According to DFT (r2SCAN), oxygen interstitial near the heterointerface of an amorphous HfO2 film on amorphous InGaZn4O7 (site in a-InGaZn4O7 at 1.0 Å from interface no. 2, bound to 2 O in the +2 state and to 2 Hf plus 1 Zn in the -2 state) (remark: one site in one model; a metastable level in HSE06; the glass itself may hold the carrier; includes a wider rearrangement of the stack; not converged with the cell's size; its depth differs with its charge; the same calculation in HSE06 missed its lab check) has a defect level (-1/-2) above E_V of a-InGaZn4O7 of 0.82 eV.